Computed values

| Formula | Case | Functional | Remark | Change in the ferromagnetic slab's spin moment on coating [μB per molecule] |
|---|---|---|---|---|
| bare Ni(111) | ordered monolayer of the thiol C8H18S (R-SH → RS* + ½ H2, R = octyl), 5.5 molecules per nm², 2 per cell | r2SCAN+rVV10 on rev-vdW-DF2 geometries | not checked against measurements; uncertain by about 0.2 μB | -0.3 |
| (0001) face of bare cobalt | ordered monolayer of the thiol C11H22S (R-SH → RS* + ½ H2, R = undec-10-enyl), grafting density 4.76 molecules/nm², 1 per simulation cell | r2SCAN+rVV10 on rev-vdW-DF2 geometries | not checked against measurements; uncertain by about 0.2 μB | 0.0 |